Calculated properties

## hexagonal lanthanum oxide, oxygen vacancy defect paired with aluminum at the lanthanum position, charge +2, on the O site with 6 La at 2.73 Å and the O site with 4 La at 2.37 to 2.45 Å, atom: O with 1 Al at 1.80 Å and 3 La at 2.45 to 3.00 Å, 1.8 Å from the defect
PBEsol ΔSCF on r2SCAN geometries results
remark: such values missed their lab check
core-level O 1s binding-energy shift (relative to the same site in the perfect crystal): 0.44 eV
core-level O 1s binding-energy shift (relative to the mean over O's sites in the perfect crystal): 0.56 eV